First-principles data

Calculations on V_O-Zn_Al in α-Al2O3 [R-3c] (ground-state structure at each charge state q) with DFT-HSE06 (remark: not checked against measurements) yield a lowest principal value of the elastic dipole (positive if it expands the crystal) (charge +1, Fermi level at the valence band top) of 3.8 eV, a middle principal value of the elastic dipole (positive if it expands the crystal) (charge +1, Fermi level at the valence band top) of 9.5 eV and a highest principal value of the elastic dipole (positive if it expands the crystal) (charge +1, Fermi level at the valence band top) of 14.5 eV.
With DFT-PBEsol, we obtain for interstitial Ge in monoclinic ZrO2 [P21/c] (in the lowest form on its migration path) (remark: a rival form or path lies close; not checked against measurements) a lowest principal value of the elastic dipole (positive if it expands the crystal) (charge 0) of 7.9 eV, a middle principal value of the elastic dipole (positive if it expands the crystal) (charge 0) of 16.6 eV and a highest principal value of the elastic dipole (positive if it expands the crystal) (charge 0) of 22.7 eV.
With DFT-r2SCAN, we obtain for Zn_Al-S_N in 2H-AlN (ground-state structure at each charge state q) (remark: not checked against measurements) a lowest principal value of the elastic dipole (positive if it expands the crystal) (charge +1, Fermi level at the valence band top) of 17.4 eV, a middle principal value of the elastic dipole (positive if it expands the crystal) (charge +1, Fermi level at the valence band top) of 19.4 eV and a highest principal value of the elastic dipole (positive if it expands the crystal) (charge +1, Fermi level at the valence band top) of 20.8 eV.
With DD-r²SCAN, we obtain for Ta on Hf's site next to a vacancy of O in HfZrO4 [Pc] (an ordered alloy, in its lowest form at each charge) (remark: the supercell may bias an open shell's anisotropy; not checked against measurements) a lowest principal value of the elastic dipole (positive if it expands the crystal) (charge 0) of -7.5 eV, a middle principal value of the elastic dipole (positive if it expands the crystal) (charge 0) of -4.2 eV and a highest principal value of the elastic dipole (positive if it expands the crystal) (charge 0) of -2.9 eV.
With DFT-r2SCAN, we obtain for Mg_Ga-Fe_Ga in wurtzite GaN (ground-state structure at each charge state q) (remark: not checked against measurements) a lowest principal value of the elastic dipole (positive if it expands the crystal) (charge -1, Fermi level at the valence band top) of 4.2 eV, a middle principal value of the elastic dipole (positive if it expands the crystal) (charge -1, Fermi level at the valence band top) of 4.3 eV and a highest principal value of the elastic dipole (positive if it expands the crystal) (charge -1, Fermi level at the valence band top) of 5.3 eV.
With DFT-r2SCAN, we obtain for B_Si-Au_Si in c-Si (ground-state structure at each charge state q) a lowest principal value of the elastic dipole (positive if it expands the crystal) (charge +1, Fermi level at the valence band top) of -12.1 eV, a middle principal value of the elastic dipole (positive if it expands the crystal) (charge +1, Fermi level at the valence band top) of -12.1 eV and a highest principal value of the elastic dipole (positive if it expands the crystal) (charge +1, Fermi level at the valence band top) of -2.5 eV.
With HSEsol, we obtain for F_O-Al_Si in low quartz (SiO2) (ground-state structure at each charge state q) (remark: the supercell may bias an open shell's anisotropy; not checked against measurements) a lowest principal value of the elastic dipole (positive if it expands the crystal) (charge +1, Fermi level at the valence band top) of -1.4 eV, a middle principal value of the elastic dipole (positive if it expands the crystal) (charge +1, Fermi level at the valence band top) of 1.6 eV and a highest principal value of the elastic dipole (positive if it expands the crystal) (charge +1, Fermi level at the valence band top) of 5.3 eV.
Calculations on V_O-Ca_Hf in monoclinic HfO2 (ground-state structure at each charge state q) with DFT-HSE06 (remark: the supercell may bias an open shell's anisotropy; not checked against measurements) yield a lowest principal value of the elastic dipole (positive if it expands the crystal) (charge -1, Fermi level at the valence band top) of 4.5 eV, a middle principal value of the elastic dipole (positive if it expands the crystal) (charge -1, Fermi level at the valence band top) of 4.9 eV and a highest principal value of the elastic dipole (positive if it expands the crystal) (charge -1, Fermi level at the valence band top) of 11.1 eV.
With DFT-HSE06, we obtain for Si_Hf-B_Si in hafnon (HfSiO4) (ground-state structure at each charge state q) (remark: not checked against measurements) a lowest principal value of the elastic dipole (positive if it expands the crystal) (charge -1, Fermi level at the valence band top) of -28.3 eV, a middle principal value of the elastic dipole (positive if it expands the crystal) (charge -1, Fermi level at the valence band top) of -20.2 eV and a highest principal value of the elastic dipole (positive if it expands the crystal) (charge -1, Fermi level at the valence band top) of -7.3 eV.
Calculations on Si_C-B_C in 4H-SiC (ground-state structure at each charge state q) with DFT-r2SCAN (remark: not checked against measurements) yield a lowest principal value of the elastic dipole (positive if it expands the crystal) (charge +1, Fermi level at the valence band top) of 5.7 eV, a middle principal value of the elastic dipole (positive if it expands the crystal) (charge +1, Fermi level at the valence band top) of 32.9 eV and a highest principal value of the elastic dipole (positive if it expands the crystal) (charge +1, Fermi level at the valence band top) of 36.8 eV.
Calculations on Pd_i in alpha-quartz GeO2 (lowest-energy structure on the migration pathway) with DFT-PBEsol (remark: a rival form or path lies close; not checked against measurements) yield a lowest principal value of the elastic dipole (positive if it expands the crystal) (charge +2, Fermi level at the valence band top) of -1.6 eV, a middle principal value of the elastic dipole (positive if it expands the crystal) (charge +2, Fermi level at the valence band top) of 1.4 eV and a highest principal value of the elastic dipole (positive if it expands the crystal) (charge +2, Fermi level at the valence band top) of 4.9 eV.
With DFT-r2SCAN, we obtain for Sn_Ga-Cu_Ga in cubic GaAs (ground-state structure at each charge state q) a lowest principal value of the elastic dipole (positive if it expands the crystal) (charge 0) of -1.2 eV, a middle principal value of the elastic dipole (positive if it expands the crystal) (charge 0) of 4.4 eV and a highest principal value of the elastic dipole (positive if it expands the crystal) (charge 0) of 4.9 eV.